{"compound": "gas-phase reaction SiMe3(NH2) → SiMe3 + NH2", "method": "a collision-limit estimate on ωB97M(2)//PBE0-D3(BJ)", "remark": "not checked against measurements", "upper bound on log10(k∞/s⁻¹) at 200 °C": -32.6, "upper bound on log10(k∞/s⁻¹) at 300 °C": -23.8, "upper bound on log10(k∞/s⁻¹) at 400 °C": -17.6}
{"compound": "gas-phase reaction Te(OH)2 → Te(OH) + OH", "method": "a collision-limit estimate on ωB97M(2)//PBE0-D3(BJ)", "remark": "not checked against measurements", "upper bound on log10(k∞/s⁻¹) at 200 °C": -14.2, "upper bound on log10(k∞/s⁻¹) at 300 °C": -8.7, "upper bound on log10(k∞/s⁻¹) at 400 °C": -4.8}
{"compound": "the gas-phase reaction NbPhCl4 → NbCl4 + Ph", "method": "a collision-limit estimate on CCSD(T)//PBE0-D3(BJ)", "remark": "not checked against measurements", "upper bound on log10(k∞/s⁻¹) at 200 °C": -4.0, "upper bound on log10(k∞/s⁻¹) at 300 °C": 0.1, "upper bound on log10(k∞/s⁻¹) at 400 °C": 2.9}
{"compound": "gas-phase reaction SiMe2(NH2)2 → SiMe(NH2)2 + Me", "method": "a collision-limit estimate on ωB97M(2)//PBE0-D3(BJ)", "remark": "not checked against measurements", "upper bound on log10(k∞/s⁻¹) at 200 °C": -24.5, "upper bound on log10(k∞/s⁻¹) at 300 °C": -16.9, "upper bound on log10(k∞/s⁻¹) at 400 °C": -11.6}
{"compound": "the gas-phase reaction Rh(iPr-amd)(CO)2 → Rh(iPr-amd)(CO) + CO", "system": "iPr-amd: N,N'-diisopropylacetamidinato", "method": "a collision-limit estimate on r2SCAN-D4//PBE0-D3(BJ)", "remark": "not checked against measurements", "upper bound on log10(k∞/s⁻¹) at 200 °C": -8.9, "upper bound on log10(k∞/s⁻¹) at 300 °C": -4.2, "upper bound on log10(k∞/s⁻¹) at 400 °C": -0.9}
{"compound": "gas-phase reaction WCl(OiPr)5 → WCl(OiPr)4 + OiPr", "method": "a collision-limit estimate on ωB97M(2)//PBE0-D3(BJ)", "remark": "not checked against measurements", "upper bound on log10(k∞/s⁻¹) at 200 °C": -15.5, "upper bound on log10(k∞/s⁻¹) at 300 °C": -9.1, "upper bound on log10(k∞/s⁻¹) at 400 °C": -4.6}
{"compound": "gas-phase reaction CdCl → Cd + Cl", "method": "a collision-limit estimate on PBE0-D3(BJ)", "remark": "not checked against measurements", "upper bound on log10(k∞/s⁻¹) at 200 °C": -8.0, "upper bound on log10(k∞/s⁻¹) at 300 °C": -4.2, "upper bound on log10(k∞/s⁻¹) at 400 °C": -1.5}
{"compound": "gas-phase reaction Al(OH) → Al + OH", "method": "a collision-limit estimate on ωB97M(2)//PBE0-D3(BJ)", "remark": "not checked against measurements", "upper bound on log10(k∞/s⁻¹) at 200 °C": -44.7, "upper bound on log10(k∞/s⁻¹) at 300 °C": -34.1, "upper bound on log10(k∞/s⁻¹) at 400 °C": -26.6}
{"compound": "the gas-phase reaction GeCl3(NMe2) → GeCl2(NMe2) + Cl", "method": "a collision-limit estimate on ωB97M-V//PBE0-D3(BJ)", "remark": "not checked against measurements", "upper bound on log10(k∞/s⁻¹) at 200 °C": -23.3, "upper bound on log10(k∞/s⁻¹) at 300 °C": -16.2, "upper bound on log10(k∞/s⁻¹) at 400 °C": -11.2}
{"compound": "gas-phase reaction Al(nBu)Cl2 → AlCl2 + nBu", "method": "a collision-limit estimate on CCSD(T)//PBE0-D3(BJ)", "remark": "not checked against measurements", "upper bound on log10(k∞/s⁻¹) at 200 °C": -16.9, "upper bound on log10(k∞/s⁻¹) at 300 °C": -10.4, "upper bound on log10(k∞/s⁻¹) at 400 °C": -5.9}
{"compound": "gas-phase reaction CoH(CO)4 → Co(CO)4 + H", "method": "a collision-limit estimate on ωB97M(2)//PBE0-D3(BJ)", "remark": "not checked against measurements; far from the other functionals", "upper bound on log10(k∞/s⁻¹) at 200 °C": -17.3, "upper bound on log10(k∞/s⁻¹) at 300 °C": -11.3, "upper bound on log10(k∞/s⁻¹) at 400 °C": -7.0}
{"compound": "the gas-phase reaction Hf(NMe2)3(OSiMe3) → Hf(NMe2)3 + OSiMe3", "method": "a collision-limit estimate on PBE0-D3(BJ)", "remark": "not checked against measurements", "upper bound on log10(k∞/s⁻¹) at 200 °C": -43.2, "upper bound on log10(k∞/s⁻¹) at 300 °C": -32.3, "upper bound on log10(k∞/s⁻¹) at 400 °C": -24.5}
{"compound": "gas-phase reaction AlMe2(NCO) → AlMe2 + NCO", "method": "a collision-limit estimate on ωB97M(2)//PBE0-D3(BJ)", "remark": "not checked against measurements", "upper bound on log10(k∞/s⁻¹) at 200 °C": -40.7, "upper bound on log10(k∞/s⁻¹) at 300 °C": -30.4, "upper bound on log10(k∞/s⁻¹) at 400 °C": -23.2}
{"compound": "the gas-phase reaction Zr(iBu)Cl3 → ZrCl3 + iBu", "method": "a collision-limit estimate on PBE0-D3(BJ)", "remark": "not checked against measurements", "upper bound on log10(k∞/s⁻¹) at 200 °C": -10.8, "upper bound on log10(k∞/s⁻¹) at 300 °C": -5.4, "upper bound on log10(k∞/s⁻¹) at 400 °C": -1.7}
{"compound": "gas-phase reaction AuCl(OH2) → AuCl + H2O", "method": "a collision-limit estimate on r2SCAN-D4//PBE0-D3(BJ)", "remark": "not checked against measurements", "upper bound on log10(k∞/s⁻¹) at 200 °C": 3.3, "upper bound on log10(k∞/s⁻¹) at 300 °C": 5.6, "upper bound on log10(k∞/s⁻¹) at 400 °C": 7.2}
{"compound": "gas-phase reaction Cr(CO)5(PF3) → Cr(CO)5 + PF3", "method": "a collision-limit estimate on ωB97M(2)//PBE0-D3(BJ)", "remark": "not checked against measurements", "upper bound on log10(k∞/s⁻¹) at 200 °C": -2.3, "upper bound on log10(k∞/s⁻¹) at 300 °C": 1.3, "upper bound on log10(k∞/s⁻¹) at 400 °C": 3.8}